Calculations on arsenic incorporated on the sulfur sublattice (3-fold site) in S$_3$Sb$_2$ in C2/m (substituted fraction x = 1/18) with LDA yield a substitution energy E$_{sub}$ of 1.07 eV. Calculations on Ge substituting for Ga (site 2 of 4) in CdGa4As4Se in Cm (1 in 12) with PET-OMat-S (machine-learned potential) yield a substitution energy E$_{sub}$ of 0.92 eV. With MACE-MPA-0 (machine-learned potential), we obtain for tellurium incorporated on the antimony sublattice in As$_2$In$_4$PSb in R3m (substituted fraction x = 1/4) a substitution energy E$_{sub}$ of -0.34 eV. Calculations on gallium incorporated on the zinc sublattice in Li$_6$O$_4$Zn in P4$_2$/nmc (substituted fraction x = 1/4) with revPBE+D3(BJ) (remark: doubtful: it includes the strain energy of another functional's geometry) yield a substitution energy E$_{sub}$ of 1.32 eV. Calculations on tin incorporated on the antimony sublattice in BiNb$_6$Sb in Pm-3 (substituted fraction x = 1/4) with PBEsol yield a substitution energy E$_{sub}$ of 0.43 eV. Calculations on bromine incorporated on the selenium sublattice (site 4 of 7) in Hf$_4$Se$_7$Te in Pm (substituted fraction x = 1/14) with LAK (remark: doubtful: it includes the strain energy of another functional's geometry) yield a substitution energy E$_{sub}$ of 0.14 eV. Calculations on lead incorporated on the indium sublattice in Al$_2$GaInP$_4$ in P-42m (substituted fraction x = 1/4) with PBE+D3 (remark: doubtful: it includes the strain energy of another functional's geometry) yield a substitution energy E$_{sub}$ of 1.73 eV. Calculations on magnesium incorporated on the gallium sublattice in Ga$_2$LiPt in Fm-3m (substituted fraction x = 1/16) with PBE (remark: doubtful: it includes the strain energy of another functional's geometry) yield a substitution energy E$_{sub}$ of -0.39 eV.